First-principles data

DD-PBE0 on HSE06 geometries run on alpha-quartz SiO2 [P3221], As on Si's site next to F on O's site, charge +1, spin 1/2, about C1 symmetry, nucleus: As with 3 O at 1.69 to 1.72 Å, part of the defect and with the most spin (remark: this charge is never the stable one) finished: arsenic-75 quadrupolar coupling constant C_Q = -31.5 MHz, local spin population from Voronoi analysis = 0.427 electrons
DD-PBE0 on HSE06 geometries run on zinc-blende GaAs [F-43m], O on As's site next to a vacancy of Ga, charge 0, spin 1, about Cs symmetry, nucleus: As with 3 Ga at 2.44 to 2.46 Å, with the most spin, mean of 2 alike finished: arsenic-75 quadrupolar coupling constant C_Q = 50.8 MHz, local spin population from Voronoi analysis = 0.351 electrons
HSE06 hybrid DFT run on diamond cubic Si [Fd-3m], defect pair of substitutional As and substitutional Pt, charge 0, spin 1/2, about Cs symmetry, nucleus: As with 3 Si at 2.37 to 2.38 Å and 1 Pt at 2.43 Å, part of the defect, 2.43 Å from the atom with the most spin finished: arsenic-75 quadrupolar coupling constant C_Q = -111 MHz, quadrupole asymmetry parameter = 0.01, local spin population from Voronoi analysis = 0.015 electrons, s-orbital spin population in the atom's PAW sphere = -0.002 electrons, net p-electron spin within the atom's projector augmented-wave sphere = -0.006 electrons, d-orbital spin population in the atom's PAW sphere = 0.005 electrons